At the transition-state theory on r²SCAN+rVV10 level, the reaction Ru(tmm)(CO)3 → Ru(tmm)(CO)2* + CO (Ru(tmm)(CO)3 = tricarbonyl(trimethylenemethane)ruthenium) at a full inhibitor layer of acetylacetone (enol) (bound by Hacac + OH* → C5H7O2* + H2O; 3.0 per nm²), less one molecule per cell, on monoclinic ZrO2(-111), hydroxylated (4.5 bridging OH per nm²) (1.33 nm² cell, gas at 10 Pa) (remark: not checked against measurements; a spectator ligand has slipped on or left its metal; the reference layer relaxed to a lower form; with estimated vibrations) shows a log10 of the net turnover frequency in s⁻¹ at 150 °C, neglecting competing reactions of -17.4, a log10 of the net turnover frequency in s⁻¹ at 250 °C, neglecting competing reactions of -14.2 and a log10 of the net turnover frequency in s⁻¹ at 350 °C, neglecting competing reactions of -12.0.
At the transition-state theory on optB88-vdW//r²SCAN+rVV10 level, the reaction O-H* + acetone → O-(acetone·H)* on methylated amorphous SiO2 as a model for SiOCH, with 2.8 Si–CH3 nm⁻² and 1.4 OH nm⁻² (1.45 nm² cell, gas at 10 Pa) (remark: r2SCAN+rVV10 missed its lab check on sticking probabilities; one patch of a glass that a learned potential made; the product can fall back, so it assumes a further step that takes 1 s; the slab may have a lower form) shows a log10 of the net turnover frequency in s⁻¹ at 150 °C, neglecting competing reactions of -11.0, a log10 of the net turnover frequency in s⁻¹ at 250 °C, neglecting competing reactions of -11.2, a log10 of the net turnover frequency in s⁻¹ at 350 °C, neglecting competing reactions of -11.7 and a log10 of the net turnover frequency in s⁻¹ at 450 °C, neglecting competing reactions of -12.1.
According to transition-state theory on optB88-vdW//r²SCAN+rVV10, the reaction SiH3Me → SiH2Me* + H* (SiH3Me = methylsilane) on a-HfO2 with an OH site density of 6.7 sites/nm² (1.19 nm² cell, gas at 10 Pa) (remark: r2SCAN+rVV10 missed its lab check on sticking probabilities; one patch of a glass that a learned potential made; the product can fall back, so it assumes a further step that takes 1 s; the product is barely a minimum; with estimated vibrations) has a log10 of the net turnover frequency in s⁻¹ at 150 °C, neglecting competing reactions of -17.1, a log10 of the net turnover frequency in s⁻¹ at 250 °C, neglecting competing reactions of -16.5, a log10 of the net turnover frequency in s⁻¹ at 350 °C, neglecting competing reactions of -16.0 and a log10 of the net turnover frequency in s⁻¹ at 450 °C, neglecting competing reactions of -15.7.
According to transition-state theory on r²SCAN+rVV10, the reaction Si(nPr)Cl3 → SiC3H7Cl* + Cl* + Cl* (in which further bonds part too; Si(nPr)Cl3 = trichloro(propyl)silane) on clean ruthenium (0001) surface (1.01 nm² cell, gas at 10 Pa) (remark: this method missed its lab check on sticking probabilities; other bonds change too) has a log10 of the net turnover frequency in s⁻¹ at 150 °C, neglecting competing reactions of 4.3, a log10 of the net turnover frequency in s⁻¹ at 250 °C, neglecting competing reactions of 4.2, a log10 of the net turnover frequency in s⁻¹ at 350 °C, neglecting competing reactions of 4.0 and a log10 of the net turnover frequency in s⁻¹ at 450 °C, neglecting competing reactions of 3.6.
According to transition-state theory on r²SCAN+rVV10, the reaction Mo(NtBu)2(NMe2)2 → Mo(NtBu)2(NMe2)* + NMe2* (Mo(NtBu)2(NMe2)2 = bis(tert-butylimido)bis(dimethylamido)molybdenum) at a full inhibitor layer of (dimethylamino)trimethylsilane (bound by SiMe3(NMe2) → SiC5H14N* + ½ H2; 2.0 per nm²) on bare Mo(110) (1.54 nm² cell, gas at 10 Pa) (remark: not checked against measurements; a product has no bond to the surface, and might desorb; the inhibitors move aside, over an unknown barrier; the product can fall back, so it assumes a further step that takes 1 s; with estimated vibrations) has a log10 of the net turnover frequency in s⁻¹ at 150 °C, neglecting competing reactions of -18.6, a log10 of the net turnover frequency in s⁻¹ at 250 °C, neglecting competing reactions of -18.6 and a log10 of the net turnover frequency in s⁻¹ at 350 °C, neglecting competing reactions of -18.8.
At the transition-state theory on rev-vdW-DF2//r²SCAN+rVV10 level, the reaction [C2H3N3]* + Mo(CO)6 → [C2H3N3]Mo(CO)5* + CO at a full inhibitor layer of 1,2,4-triazole (bound by triazole → C2H3N3*; 2.7 per nm²) on clean tungsten (110) surface (1.48 nm² cell, gas at 10 Pa) (remark: not checked against measurements; with estimated vibrations) shows a log10 of the net turnover frequency in s⁻¹ at 150 °C, neglecting competing reactions of 3.5, a log10 of the net turnover frequency in s⁻¹ at 250 °C, neglecting competing reactions of 1.5 and a log10 of the net turnover frequency in s⁻¹ at 350 °C, neglecting competing reactions of 1.7.
According to transition-state theory on ωB97M-V//r²SCAN+rVV10, the reaction O-H* + PH2(tBu) → O-PH(tBu)* + H2 (PH2(tBu) = (tert-butyl)phosphine) on a-Al2O3 with an OH site density of 7.2 sites/nm² (1.11 nm² cell, gas at 10 Pa) (remark: r2SCAN+rVV10 missed its lab check on sticking probabilities; a lower path may exist; one patch of a glass that a learned potential made; the slab has a lower form; with estimated vibrations) has a log10 of the net turnover frequency in s⁻¹ at 150 °C, neglecting competing reactions of -21.7, a log10 of the net turnover frequency in s⁻¹ at 250 °C, neglecting competing reactions of -17.8, a log10 of the net turnover frequency in s⁻¹ at 350 °C, neglecting competing reactions of -15.2 and a log10 of the net turnover frequency in s⁻¹ at 450 °C, neglecting competing reactions of -13.2.
At the transition-state theory on r²SCAN+rVV10 level, the reaction RuO4 → RuO3* + O* at a full inhibitor layer of methanethiol (bound by MeSH → CH3S* + ½ H2; 6.1 per nm²), less one molecule per cell, on bare Cu(111) (1.48 nm² cell, gas at 10 Pa) (remark: not checked against measurements; an unconfirmed saddle; the inhibitors move aside, over an unknown barrier; the product can fall back, so it assumes a further step that takes 1 s; with estimated vibrations) shows a log10 of the net turnover frequency in s⁻¹ at 150 °C, neglecting competing reactions of -6.6, a log10 of the net turnover frequency in s⁻¹ at 250 °C, neglecting competing reactions of -5.2 and a log10 of the net turnover frequency in s⁻¹ at 350 °C, neglecting competing reactions of -4.2.